Task: estimate the transition-state theory on ωB97M-V//r2SCAN+rVV10 result for the reaction [C5H13O2Si]* + Mo(CO)6 → [C5H13O2Si]Mo(CO)5* + CO at a full inhibitor layer of trimethoxy(propyl)silane (bound by Si(nPr)(OMe)3 + H* → SiC5H13O2* + CH4O; 2.8 per nm²) on OH-terminated amorphous SiO2 (4.1 OH nm⁻²) (1.45 nm² surface unit cell, gas-phase pressure of 10 Pa) (remark: not checked against measurements; one patch of a glass that a learned potential made; the slab has a lower form; with estimated vibrations).
Answer: log10 of the net rate per site in s⁻¹ at 150 °C, ignoring competing reactions -12.6, log10 of the net rate per site in s⁻¹ at 250 °C, ignoring competing reactions -10.3 and log10 of the net rate per site in s⁻¹ at 350 °C, ignoring competing reactions -8.7